Q: What does PBEsol+DMFT give for BeAg2TiS4 (I-42m)?
A: The maximum dynamically screened moment of a d shell in the paramagnetic state is 0.039 Bohr magnetons and the max. d-shell μ_inst is 1.468 Bohr magnetons.

Q: What does r²SCAN give for V7Cr (I4/mmm) (-1.5% equibiaxial strain in (001))?
A: The a-axis length is 4.118 angstrom, the c-axis length is 12.06 angstrom, the density is 6.632 g/cm3, the avg. NN distance r_NN is 2.539 angstrom, the minimum first-shell coordination distance d_min of Cr is 2.530 angstrom and the distance from chromium to the furthest atom in its first coordination sphere is 2.530 angstrom.

Task: estimate the GGA-PBEsol result for K2Mg3GeP4 (C222).
Answer: theoretical minimum direct energy gap 1.238 eV

Task: estimate the r²SCAN result for Hf2CuIr (Fm-3m).
Answer: V/N 17.0 Å3/atom